DFT results

[r2SCAN] Sr3ZnN in Pm-3m, V(Zn)^0 center, supercell of 35 atoms: density of states within about 0.4 eV of the Fermi level = 0.692 states/eV per atom
[PBEsol] MgNi2Pd2Ag4 in Immm: density of states within about 0.4 eV of the Fermi level = 0.916 states/eV per atom, energy of mixing from MgPd4Ag4 and MgNi4Ag4 in the I4/mmm structure = 13.88 meV/atom